A15 V3Sn (Pm-3n), In substituting for V, 1 in 24 | DFT (PBEsol) | density of states within about 0.4 eV of the Fermi energy: 1.093 states/eV per atom